{"compound": "O vacancy near the interface of nitrided SiO2 on 4H-SiC(11-20)", "system": "a-SiO2 side, 0.6 Å from interface 1, site with 2 Si nearest neighbors", "method": "HSE", "remark": "one site in one model; this method missed its lab check", "thermodynamic charge-state transition energy (+2/0) measured from the valence band top of 4H-SiC [eV]": 0.24, "ε(+2/0) relative to the conduction band minimum of 4H-SiC, measured downward [eV]": 2.89, "Et − Ev (+2/0), a-SiO2 [eV]": 2.78, "trap level (+2/0) below EC of a-SiO2 [eV]": 4.69}